{"compound": "InGaZnO4 (amorphous, quench rate = 270 K/ps)", "system": "Zn atom (bonded to 4 O at 2.00 to 2.10 Å), undefected host, quenched structure no. 5", "method": "r2SCAN", "remark": "such values missed their lab check; a learned potential made the glass", "nuclear quadrupole coupling constant C_Q of ⁶⁷Zn [MHz]": 15.5, "asymmetry parameter η of the electric field gradient tensor": 0.53}
{"compound": "In-Zn-O in the amorphous phase (In:Zn at. ratio 1:3)", "system": "Zn atom (bonded to 4 O; 3.57 Å from the defect) at interstitial H (charge -1; as H on metal; nearest metals Zn at 1.7 Å, Zn at 1.8 Å, In at 2.7 Å, Zn at 2.7 Å and Zn at 2.9 Å)", "method": "LAK on r2SCAN geometries", "remark": "such values missed their lab check; a learned potential made the glass; usually not the lowest form at this charge", "nuclear quadrupole coupling constant C_Q of ⁶⁷Zn [MHz]": -25.3}
{"compound": "amorphous indium gallium zinc oxide with an atomic ratio of In:Ga:Zn = 5:1:6", "system": "Zn atom (bonded to 4 O; 3.79 Å from the defect) at an O vacancy holding one H (charge -1; as H on metal; the missing O was bonded to 3 In; nearest metals In at 1.9 Å, In at 2.2 Å, In at 2.4 Å, In at 2.5 Å and Ga at 3.6 Å)", "method": "LAK on r2SCAN geometries", "remark": "such values missed their lab check; a learned potential made the glass; it may ionize in a larger cell; metals trap two of the electrons, and in HSE06 such forms are almost never as stable as charge +1; includes a lasting rearrangement of the glass", "nuclear quadrupole coupling constant C_Q of ⁶⁷Zn [MHz]": -14.2}
{"compound": "amorphous indium gallium zinc oxide with an atomic ratio of In:Ga:Zn = 1:1:4", "system": "Zn atom (bonded to 4 O; 2.46 Å from the defect) at interstitial H (charge -1; as H on metal; nearest metals Ga at 1.5 Å, In at 2.3 Å, Zn at 2.5 Å, Zn at 2.5 Å and Zn at 3.1 Å)", "method": "HSE06 on r2SCAN geometries", "remark": "such values missed their lab check; a learned potential made the glass; usually not the lowest form at this charge; includes a lasting rearrangement of the glass", "nuclear quadrupole coupling constant C_Q of ⁶⁷Zn [MHz]": 27.8}